A Se_Cl center in alpha-Hg₃S₂Cl₂ (25% Se) was studied in DFT-r2SCAN, where its cell spin magnetic moment equals 1 Bohr magnetons and its highest spin magnetic moment among all atomic sites equals 0.471 Bohr magnetons. Within DFT-HSE06, a Co_Ni center in Ni₂AlO₄ [I4₁/amd, tetragonal] (1 in 8) (remark: not the ground state) is found to have a cell spin magnetic moment of 0.984 Bohr magnetons and a highest spin magnetic moment among all atomic sites of 1.718 Bohr magnetons. Within rSCAN, a neutral P vacancy (next to 3 Al and 1 Ga) in Al7GaP4As4 [Pmm2] (32-atom cell) (remark: doubtful) is found to have a cell spin magnetic moment of 0.969 Bohr magnetons. Within r2SCAN+rVV10, a La_Ba center (site 1 of 2) in 6H-perovskite NaBa₃Ru₂O₉ (1 in 6) (remark: not the ground state) is found to have a cell spin magnetic moment of 7.001 Bohr magnetons and a highest spin magnetic moment among all atomic sites of 1.009 Bohr magnetons. A Bi_Hf center in ZrHfO₄ [I4̄m2, tetragonal] (1 in 5) was studied in DFT-PBE, where its cell spin magnetic moment equals 1 Bohr magnetons and its highest spin magnetic moment among all atomic sites equals 0.116 Bohr magnetons. Within DFT (LDA), a Si_As center in In₂AlP₂As [P3m1, trigonal] (1 in 4) (remark: doubtful) is found to have a cell spin magnetic moment of 0.000 Bohr magnetons and a highest spin magnetic moment among all atomic sites of 0.000 Bohr magnetons. Within DFT-PBE, a S_F center (site 3 of 3) in indium(I) tetrafluoroborate (InBF₄) [Pnma, orthorhombic] (1 in 16) (remark: doubtful) is found to have a cell spin magnetic moment of 0.500 Bohr magnetons and a highest spin magnetic moment among all atomic sites of 0.129 Bohr magnetons. Within r2SCANh, an In_Ge center (site 2 of 2) in Ge₃SiO₈ [Cmmm, orthorhombic] (1 in 6) (remark: doubtful) is found to have a cell spin magnetic moment of 0.000 Bohr magnetons and a highest spin magnetic moment among all atomic sites of 0.000 Bohr magnetons.